Simulation summary

compound	space group	theory	lowest optical phonon frequency at Γ (imaginary shown as negative) [cm⁻¹]
Ga₃B₂As₄Sb	Cm	PET-MAD-S 1.6 (machine-learned potential)	74.29